crystal; space group; case; functional; IP [eV]
wurtz-stannite Li2CdGeO4; -; (010)-oriented surface; r²SCAN; 6.43
Li5PS; P4/mmm; (101)-oriented surface; r²SCAN; 3.08
Ni2In-type Rb2S; P6_3/mmc; (11-22)-oriented surface; r²SCAN; 2.34
ordered HgTe0.75Se0.25; Pmn2_1; (110)-oriented surface; r²SCAN+rVV10; 5.26
CsPt2S3; R-3m; (0001)-oriented surface; r²SCAN; 3.07
hexagonal GdInO3; -; (11-20)-oriented surface; r²SCAN; 5.86
ordered ZnTe0.5S0.5; I-42d; (102)-oriented surface; r²SCAN; 5.77
Li3FeSi2O7; P2_1; (10-1)-oriented surface; r²SCAN; 6.68
chalcopyrite CuAlSe2; -; (110)-oriented surface; r²SCAN; 5.48
NiSeO4; Cmcm; (112)-oriented surface; r²SCAN+U; 8.04
As2Te2S; C2/m; (100)-oriented surface; r²SCAN+rVV10; 5.14
P4Se5; Pna2_1; (100)-oriented surface; r²SCAN+D4; 5.87